Computed values

With r2SCAN meta-GGA, we obtain for Sc3HfRu4 (R-3m) a mean Bader charge (Sc) of 1.50 e, a mean Bader charge (Hf) of 1.47 e and a mean Bader charge (Ru) of -1.49 e.

With r2SCAN meta-GGA, we obtain for bcc W a mean Bader charge (W) of 0.00 e.

With r2SCAN meta-GGA, we obtain for cubic Mg₃Pt₄B₃ (I4̄3d) a mean Bader charge (Mg) of 1.67 e, a mean Bader charge (Pt) of -1.13 e and a mean Bader charge (B) of -0.16 e.

With r2SCAN meta-GGA, we obtain for cubic NbFeRuAl (F4̄3m) a mean Bader charge (Nb) of 1.20 e, a mean Bader charge (Fe) of -0.85 e, a mean Bader charge (Ru) of -2.10 e and a mean Bader charge (Al) of 1.75 e.

Calculations on Ba3IrIn (P21/c) with r2SCAN meta-GGA yield a mean Bader charge (Ba) of 0.99 e, a mean Bader charge (Ir) of -1.46 e and a mean Bader charge (In) of -1.52 e.

Calculations on YAg2SnS4 (I-4m2) with r2SCAN meta-GGA yield a mean Bader charge (Ag) of 0.48 e, a mean Bader charge (Y) of 2.06 e, a mean Bader charge (Sn) of 1.30 e and a mean Bader charge (S) of -1.08 e.

With r2SCAN meta-GGA, we obtain for Ag3In(IO3)6 (P-1) a mean Bader charge (Ag) of 0.75 e, a mean Bader charge (In) of 2.10 e, a mean Bader charge (I) of 2.70 e and a mean Bader charge (O) of -1.14 e.

Calculations on orthorhombic SrTeO₃ (Pnma) with r2SCAN meta-GGA yield a mean Bader charge (Sr) of 1.66 e, a mean Bader charge (Te) of 2.26 e and a mean Bader charge (O) of -1.31 e.

Calculations on tetragonal ScNi₂Zn₄ (I4/mmm) with r2SCAN meta-GGA yield a mean Bader charge (Sc) of 1.55 e, a mean Bader charge (Ni) of -0.32 e and a mean Bader charge (Zn) of -0.23 e.

With r2SCAN meta-GGA, we obtain for tetragonal DyCoIn₅ (P4/mmm) a mean Bader charge (Dy) of 1.35 e, a mean Bader charge (Co) of -0.49 e and a mean Bader charge (In) of -0.17 e.

With r2SCAN+U, we obtain for Li4Fe3Cr3Sn2O16 (P1) a mean Bader charge (Li) of 0.89 e, a mean Bader charge (Fe) of 1.92 e, a mean Bader charge (Cr) of 1.99 e, a mean Bader charge (Sn) of 2.56 e and a mean Bader charge (O) of -1.28 e.

With r2SCAN meta-GGA, we obtain for tetragonal HfZrMo (I4mm) a mean Bader charge (Hf) of 0.65 e, a mean Bader charge (Zr) of 0.83 e and a mean Bader charge (Mo) of -1.48 e.